First-principles data

Formula  Space group  System  Theory  Remark  Result
AlOs  Pm-3m  freestanding 1.95-nm-thick (100)-oriented thin film, 13-layer slab, Al-terminated on both sides  PBEsol on rescaled r²SCAN geometries  this method missed its lab check on elements' work functions  Φ 3.13 eV
an adlayer of AlCl on Al/Cu-terminated θ-CuAl2(101)  -  1.41 nm² cell  rev-vdW-DF2  lies above a mixture of thinner and denser layers in rev-vdW-DF2  Φ at 2.8 adsorbates per nm² 5.24 eV; mean Bader partial charge summed over each adsorbate, at 2.8 adsorbates per square nanometer 0.24 e
SiCl adsorbed on Si/Ti-terminated Ti5Si3(0001)  -  surface cell area 1.44 nm²  rev-vdW-DF2  at best metastable in rev-vdW-DF2; lies above a mixture of thinner and denser layers in rev-vdW-DF2  Φ at 4.2 adsorbates per nm² 5.12 eV; mean Bader partial charge summed over each adsorbate, at 4.2 adsorbates per square nanometer -0.55 e
C54-type TiSi2(001), clean and reconstructed, after I adsorption at 5.1 nm⁻²  -  1.57 nm² surface cell  r²SCAN+rVV10  a rebuilt layer, which a real surface needn't reach  electron work function 5.38 eV; ΔΦ relative to the unmodified surface 0.88 eV
Ag  Fm-3m  free-standing 0.71 nm thick (111) film, 3 atomic layers, with 6.9 F atoms/nm² adsorbed in an ordered layer on the top face  RPBE on rescaled r²SCAN geometries  this method missed its lab check on elements' work functions  WF (avg. of top and bottom faces) 5.48 eV
adlayer of vtms on Al/Cu-terminated η2-CuAl(001) (axes b < c < a)  -  1.23 nm² cell, vtms: vinyltrimethylsilane, SiC5H12  rev-vdW-DF2  the surface itself rearranges; a forced packing, past saturation  Φ at 4.1 adsorbates per nm² 4.40 eV; mean Bader partial charge summed over each adsorbate, at 4.1 adsorbates per square nanometer -1.21 e
Al3Cu2  P-3m1  free-standing [0001] nanowire (d = 1.22 nm), wire stoichiometry Al24Cu16, 40 atoms in the 1D unit cell  r2SCAN  this method missed its lab check on elements' work functions  Φ 4.50 eV
N-covered Ru(10-10) at a coverage of 8.7 N atoms/nm², starting from the clean surface  -  0.92 nm² surface cell  rev-vdW-DF2//r²SCAN+rVV10  r2SCAN+rVV10 missed its lab check on level shifts; r2SCAN+rVV10's magnetism here may be an artefact  electron work function 5.98 eV; ΔΦ relative to the unmodified surface 0.97 eV
I-covered Rh(100) at a coverage of 13.9 I atoms/nm², starting from the clean surface  -  1.15 nm² surface cell  rev-vdW-DF2//r²SCAN+rVV10  a rebuilt layer, which a real surface needn't reach; r2SCAN+rVV10 missed its lab check on level shifts; r2SCAN+rVV10's magnetism here may be an artefact  electron work function 5.94 eV; ΔΦ relative to the unmodified surface 0.56 eV
initially bare NiSi(010) surface (Pnma, shortest axis b) at an adsorbed Br coverage of 14.2 nm⁻²  -  1.13 nm² surface cell  rev-vdW-DF2//r²SCAN+rVV10  a rebuilt layer, which a real surface needn't reach; the starting surface has a lower form  electron work function 4.76 eV; ΔΦ relative to the unmodified surface -0.11 eV
TiN (titanium nitride)  Fm-3m  freestanding 1.06-nm-thick (100)-oriented thin film, 5-atomic-layer slab, ordered O adsorption on the top side at a coverage of 5.6 × 10¹⁴ atoms/cm²  RPBE on rescaled r²SCAN geometries  this method missed its lab check on elements' work functions; partly reconstructed from the ideal cut  WF (avg. of top and bottom faces) 4.83 eV
NbSi2 (niobium disilicide)  P6222  freestanding 1.76-nm-thick (0001)-oriented thin film, 8-layer slab  r2SCAN  this method missed its lab check on elements' work functions  Φ 4.00 eV